## Al on Hf's site near the interface of amorphous HfO2 on amorphous SiO2, 0.2 Å into the amorphous HfO2 from interface 2, at a site bonded to 7 O
TASK results
remark: one site in one model; shallow levels aren't counted
stable charge with the Fermi level at the VBM of amorphous HfO2: 0.00 e
stable charge with the Fermi level at the CBM of amorphous HfO2: -1 e

## bare (0001)-oriented Ru, band of the symmetric Ru-O stretch of O bonded to two Ru (one mode per cell) at the reacting site after the step RuO4 → RuO3* + O*, slab model with a cell area of 1.0 nm²
rev-vdW-DF2 results
remark: such values missed their lab check in r2SCAN+rVV10; the product may have lower forms
harmonic wavenumber: 606 cm-1

## gas-phase addition reaction of WOF$_{4}$ with BCl$_{3}$ giving W(BCl$_{2}$O)ClF$_{4}$
transition-state theory with Eckart tunneling on ωB97M-V//ωB97X-D3(BJ) results
remark: not checked against measurements; may be far slower at low pressure
log10 of the rate constant in cm³ molecule⁻¹ s⁻¹ (100 °C, high-pressure limit): -21.9
log10 of the rate constant in cm³ molecule⁻¹ s⁻¹ (200 °C, high-pressure limit): -20.3
log10 of the rate constant in cm³ molecule⁻¹ s⁻¹ (300 °C, high-pressure limit): -19.3
log10 of the rate constant in cm³ molecule⁻¹ s⁻¹ (400 °C, high-pressure limit): -18.5

## pristine bixbyite-type Y$_{2}$O$_{3}$(111), surface O atom (bonded to H and 3 Y; 0.2 Å above the adsorbate-free surface's top heavy atom) beside reacted HBr (split into Br (on Y) and H (on O)), surface coverage 0.52 nm⁻²
r2SCAN ΔSCF on r2SCAN+rVV10 geometries results
remark: its lab check passed, but had no case like this; other products may be lower
core-level O 1s binding energy (from the vacuum level of the adsorbate-free surface, calibrated to one measured line): 536.43 eV
core-level O 1s binding-energy shift (relative to the substrate's own line): 2.62 eV
initial-state part of the O 1s shift (relative to the substrate's own line): 1.24 eV
final-state (screening) part of the O 1s shift (relative to the substrate's own line): 1.38 eV

## rs-AlN with 6.25 cation% Mg and 2.08 cation% W, 0 GPa, Al$_{44}$Mg$_{3}$WN$_{48}$ quasirandom supercell, single configuration
DFT (r2SCAN) results
remark: the same calculation in HSE06 missed its lab check
calculated band gap (counting any defect levels): 1.61 eV

## C1 N1 Ti2 [I4$_{1}$/amd], vacancy-mediated migration of La, ordered-alloy cell, substitutional defect at Ti as a complex with a Ti monovacancy
optB86b-vdW on r2SCAN geometries results
remark: not checked against measurements; activation energies built on it missed their lab check
migration barrier (within the (001) plane): 4.34 eV
upper bound on the migration barrier (in all three dimensions): 4.42 eV
top of the highest hop in which the guest moves (above the lowest guest-vacancy pair): 2.38 eV

## gas-phase protolysis Ir(MeCp)(cod) + N2H4 → Ir(NH2NH)(cod) + MeCpH, MeCpH: 1-methylcyclopentadiene, cod: 1,5-cyclooctadiene
ωB97X-D3(BJ) results
activation entropy at 298 K and 1 bar (from separated reactants, singlet path): -177.5 J/(mol K)
zero-point contribution to the activation enthalpy (from separated reactants, singlet path): -5.8 kJ/mol

## hydrogen-terminated silicon (100)-(2×1) with singly capped dimer atoms and 3.4 × 10¹⁴ cm⁻² of bromine in place of hydrogen, recoil ejection of SiBr from the surface, T = 0 K, supercell area 1.18 nm², one trajectory following a 19.03 eV outward normal recoil of the whole SiBr species, with its Si atom 2.07 Å deeper than the topmost atom and 3 Si–Si bonds to the surface
r2SCAN molecular dynamics results
magnetic moment within the SiBr's atomic spheres (at 72.38 fs): 0.00 μB
magnetic moment within the SiBr's atomic spheres (at 84.34 fs): 0.00 μB
magnetic moment within the SiBr's atomic spheres (at 96.88 fs): 0.06 μB
magnetic moment within the SiBr's atomic spheres (at 109.93 fs): 0.06 μB
magnetic moment within the SiBr's atomic spheres (at 123.13 fs): 0.09 μB

## gaseous YCl2I
ωB97X-D3(BJ) results
dipole moment: 0.11 D

## CuAu-ordered GaAlAs$_{2}$, Ga-site Ce, ordered structure, atoms exchanged with the bulk elements
hybrid DFT (HSE06) results
remark: a hybrid suits this metal reservoir poorly; not checked against measurements
formation energy with Fermi level in mid gap: -0.71 eV
most stable charge with Fermi level in mid gap: 0.00 e
formation energy with Fermi level at valence band top (charge 0): -0.71 eV

## reaction Al(dmap)I2* → AlI2* + dmap* on Al/Cu-terminated θ-CuAl2(101), dmap: 1-dimethylamino-2-propoxide
harmonic transition-state theory on optB88-vdW//rev-vdW-DF2 results
remark: the same calculation in rev-vdW-DF2 missed its lab check on barriers; an earlier saddle may be higher
log10 of the forward rate constant in s⁻¹ (200 °C): 3.6
log10 of the forward rate constant in s⁻¹ (300 °C): 5.3
log10 of the forward rate constant in s⁻¹ (400 °C): 6.5
log10 of the backward rate constant in s⁻¹ (300 °C, per site at unit coverages): 5.7
log10 of the reaction probability per collision from the gas (300 °C): -0.1

## hydroxylated m-HfO$_{2}$(001) with 7.6 bridging OH/nm², band of the O-H stretch of hydrogen-bonded OH bonded to two Hf (the higher in wavenumber of 2 such; one mode per cell) at the reacting site before the step O-H* + O-HfCl3* → (O)2HfCl2* + HCl (earlier: HfCl4 binds at O-H and loses Cl as HCl; one surface proton had also moved), slab model with a cell area of 1.1 nm²
r2SCAN+rVV10 results
mean length of the stretching bonds: 0.975 Å
Cartesian force constant between the bond's two atoms (along the bond): 43.1 eV/Å²
hydrogen-bond length from H to O: 2.10 Å

## As1 Ga1, Ga-site Ta, N$_{defect}$ = 1e20 cm^-3, charge state +2, free-carrier scattering omitted
r2SCAN + T-matrix and Boltzmann transport results
remark: this method missed its lab check on dopants that give free carriers; the defect's scattering is probably a little low
mean phonon-defect scattering rate from the force-constant change alone (0.5 THz): 0.056 ns⁻¹
mean phonon-defect scattering rate from the force-constant change alone (1 THz): 1.2 ns⁻¹
mean phonon-defect scattering rate from the force-constant change alone (1.5 THz): 9.8 ns⁻¹
mean phonon-defect scattering rate from the force-constant change alone (2 THz): 43 ns⁻¹
mean phonon-defect scattering rate from the force-constant change alone (3 THz): 47 ns⁻¹
mean phonon-defect scattering rate from the force-constant change alone (4 THz): 36 ns⁻¹

## (100) germanium substrate, originally bare with buckled dimers in a p(2×2) pattern, that has taken up 3.1 × 10¹⁴ HF/cm², recoil ejection of H from the surface, H recoil perpendicular to and away from the surface, site 0.12 Å below the outermost atom, 1 H–Ge surface bond, cell area 1.28 nm², 0 K
HSE06 on r2SCAN geometries results
remark: the same calculation in r2SCAN missed its lab check on differences between elements' cohesive energies
frozen-atom removal energy (to take neutral H far away with every atom frozen): 3.14 eV

## intermediate of the gas-phase ligand exchange Ni(acac)2 + Al(CH3)2Cl → Ni(acac)Cl + Al(acac)(CH3)2, triplet, with both the old and the new bonds; acac: acetylacetonate
ωB97X-D3(BJ) results
Ni-O distance (bond that the reaction breaks): 2.00 Å
Ni-O Mayer bond order (bond that the reaction breaks): 0.69
Al-Cl distance (bond that the reaction breaks): 2.24 Å
Al-Cl Mayer bond order (bond that the reaction breaks): 0.75
Ni-Cl distance (bond that the reaction forms): 2.42 Å
Ni-Cl Mayer bond order (bond that the reaction forms): 0.44

## monolayer α-In$_{2}$Se$_{3}$-type Ga$_{2}$S$_{2}$Se whose planes run S, Ga, S, Ga, Se from the bottom, switched polar state on its own relaxed lattice, vs. the polar state with its 4-fold metal below
DFT (LDA) results
remark: not checked against measurements
energy relative to the polar form: 31.04 meV per 5-atom cell

## thermal ALD of HfSi on Si-terminated HfSi(210) (axes b < c < a) from Hf(N(CH3)2)3Cp, then SiH4, doses: 10 Pa for 2 s then 100 Pa for 10 s, with 5 s purges
a mean-field microkinetic model on optB88-vdW//rev-vdW-DF2 (worse than guessing on published processes) results
remark: this model missed its lab check; the model has no sink for the precursor's carbon, so any that stays limits growth; no growth of HfSi, with solid SiC favoured; that may be false, as this functional puts deposition too far uphill
net Hf growth per cycle (400 °C): 0.00 atoms/nm²
net Si growth per cycle (400 °C): 0.00 atoms/nm²

## Al(CH2CHCH2)(CH3)2 adsorbed on Al-terminated Ni2Al3(10-11)
optB88-vdW//rev-vdW-DF2 results
remark: the same calculation in rev-vdW-DF2 missed its lab check
adsorption energy (negative if bound): -2.28 eV
formation energy (against Al(s), CH4(g) and H2(g)): 2.11 eV

## Mo [Im-3m], C_i-H_i defect pair, 108-site cell, d(C–H) = 3.58 Å, 1 host neighbor in common, CN(C–Mo) = 6, CN(H–Mo) = 4
DFT (r2SCAN) results
remark: not checked against measurements; the interaction reaches far, so further shells and periodic images may matter
binding energy (positive if they attract): 0.081 eV

## excess Mn atom dissolved in fluorosilicate glass (SiOF) at 7% F, +1 charge state, average over supercells
HSE06 on r2SCAN geometries results
remark: not checked against measurements; the glass is a bond-switching model
barrier to migrate 10 Å from its lowest site: 0.77 eV

## Ta [Im-3m], interstitial Ir diffusion
DFT (r2SCAN) results
remark: not checked against measurements; activation energies built on it missed their lab check
migration barrier (in all three dimensions): 0.17 eV

## amorphous oxide of In and Zn in the atomic ratio 1:5, O atom (bonded to 4 Zn; 3.24 Å from the defect) at interstitial H (charge -1; as a hydroxyl; nearest metals Zn at 2.4 Å, Zn at 2.5 Å, Zn at 2.7 Å, Zn at 2.8 Å and Zn at 2.8 Å)
HSE06 on r2SCAN geometries results
remark: such values missed their lab check; a learned potential made the glass; it may ionize in a larger cell; metals trap two of the electrons, and in HSE06 such forms are almost never as stable as charge +1
quadrupole coupling C_Q of ¹⁷O: 4.36 MHz

## reaction WOCl$_{4}$(py)(g) + e⁻ → WOCl$_{3}$(py)(g) + Cl⁻(g), py: pyridine
r2SCAN-D4//ωB97X-D3(BJ) results
remark: not checked against measurements
thermochemical threshold energy at 0 K: -0.96 eV

## amorphous indium gallium zinc oxide with an atomic ratio of In:Ga:Zn = 3:2:1, Zn atom (bonded to 5 O; 3.85 Å from the defect) at interstitial H (charge -1; as H on metal; nearest metals Zn at 1.6 Å, In at 1.9 Å, In at 2.8 Å, Ga at 3.1 Å and In at 3.4 Å)
LAK on r2SCAN geometries results
remark: such values missed their lab check; a learned potential made the glass; usually not the lowest form at this charge; includes a lasting rearrangement of the glass
quadrupole coupling C_Q of ⁶⁷Zn: -11.7 MHz